Computed values

## Rh4PtGa5 (P4/mmm), (110) surface, 8.3 Å film
DFT-PBEsol results
work function Φ: 4.9 eV

## monoclinic Sc3Pd7 (C2/m), (100) surface plane, 21.1 Å film
WC results
work function Φ: 3.4 eV